DFT results

LaMnInO5(1 0 0) surface [Pbam] / r2SCAN+U / surface formation energy 1.3 J/m^2
MgV8O20(0 0 1) surface [P-1] / r2SCAN+rVV10 / surface formation energy 0.4 J/m^2